compound & space group & system & method & remark & DOS within ~0.2 eV of E$_F$ [states/eV per atom] \\
\hline
Cu$_3$AsS$_4$ & P-43m, no. 215 & -2.4% biaxial strain in the (001) plane & LDA & - & 0.300 \\
SrPd$_2$Si$_2$ & P4/nmm, no. 129 & - & HSEsol & - & 0.359 \\
Sc5Ag4Si & P4/mmm & - & r2SCAN & doubtful: the average over energy may be far from the value at the Fermi level itself, and can even change the other way & 0.764 \\
Cu$_2$Cd$_2$SSe$_3$ & Cmmm, no. 65 & on the lattice of Cu2Ge2SSe3 & r2SCAN & - & 0.465 \\